Task: estimate the r²SCAN result for RbZnSb [P-6m2, #187].
Answer: formation energy -0.51 eV/atom

Q: What does TPSS give for Ti$_{3}$Pd [I4/mmm, #139]?
A: The formation energy is -0.22 eV/atom.

Q: What does HSE06 give for Ba$_{2}$MgIn$_{3}$ [Cm, #8] (remark: doubtful: it includes the strain energy of another functional's geometry)?
A: The formation energy is -0.49 eV/atom.

Q: What does r2SCAN+SOC give for LaHfRh$_{2}$ [P4/mmm, #123] (remark: doubtful: it includes the strain energy of another functional's geometry)?
A: The formation energy is -0.81 eV/atom.

Task: estimate the HSE06+D3(BJ) result for TiMoReS$_{6}$ [Cm, #8].
Answer: formation energy -1.10 eV/atom

Q: What does HSE06 give for Mg$_{4}$AuCu$_{3}$ [P4/mmm, #123] (remark: doubtful: it includes the strain energy of another functional's geometry)?
A: The formation energy is -0.23 eV/atom.

Q: What does HSE06 give for La$_{10}$CuAu [I4/mmm, #139]?
A: The formation energy is -0.14 eV/atom.

Task: estimate the MACE-MPA-0 (machine-learned potential) result for CaBi$_{2}$SnO$_{6}$ [R3, #146].
Answer: formation energy -1.88 eV/atom

Q: What does PET-MAD-S 1.6+D3(BJ) (machine-learned potential) give for LiBa$_{2}$CuSb$_{2}$ [P-6m2, #187]?
A: The formation energy is -0.98 eV/atom.

Q: What does PBEsol give for CsScS$_{2}$ [C2/c, #15]?
A: The formation energy is -1.64 eV/atom.

Task: estimate the r²SCAN result for Ru$_{2}$CuNi [P4mm, #99].
Answer: formation energy 0.16 eV/atom

Q: What does PBEsol give for VSn3 [I4/mmm]?
A: The formation energy is 0.29 eV/atom.

Q: What does mBEEF give for In$_{2}$SnGeTe$_{4}$ [P2/m, #10] (remark: doubtful: it includes the strain energy of another functional's geometry)?
A: The formation energy is -0.19 eV/atom.

Q: What does rev-vdW-DF2 give for YGaN$_{2}$ [R3m, #160] (remark: doubtful: it includes the strain energy of another functional's geometry)?
A: The formation energy is -0.97 eV/atom.

Q: What does SOGGA give for In2Ga2AsP3 [Pm]?
A: The formation energy is -0.23 eV/atom.

Task: estimate the r2SCAN+SOC result for Sr$_{2}$Mo$_{4}$Si$_{3}$GeC$_{2}$ [I4mm, #107].
Answer: formation energy -0.32 eV/atom